## LiPd$_{2}$Mg (Fm-3m, #225)
r²SCAN results
D(E) averaged from about 0.2 eV below to about 0.2 eV above E$_{F}$: 0.173 states/eV per atom
mean magnitude of the group velocity on the Fermi surface: 11.48 10⁵ m/s
modulus of rigidity (Hill average): 38.54 GPa
Young's modulus E in the Hill approximation: 101.5 GPa
C11: 124.7 GPa
C12: 76.25 GPa

## GaAlNAs (P3m1)
LDA results
D(E) averaged from about 0.2 eV below to about 0.2 eV above E$_{F}$: 0.081 states/eV per atom

## Ge$_{2}$SiC (P3m1, #156)
r2SCAN+rVV10 results
D(E) averaged from about 0.2 eV below to about 0.2 eV above E$_{F}$: 0.374 states/eV per atom
mean magnitude of the group velocity on the Fermi surface: 6.849 10⁵ m/s

## rammelsbergite (NiAs2) (Pnnm), +0.8% biaxial strain in the (001) plane
r²SCAN results
D(E) averaged from about 0.2 eV below to about 0.2 eV above E$_{F}$: 0.365 states/eV per atom
energy relative to the unstrained structure: 1.264 meV atom⁻¹
mean in-plane stress σ$_{∥}$ (positive = tensile): 1.656 GPa